First-principles data

PBEsol run on TaNbS5 (space group C2) finished: excess enthalpy over a mechanical mixture of C2/c Ta2S5 and C2/c Nb2S5 = -0.744 meV/atom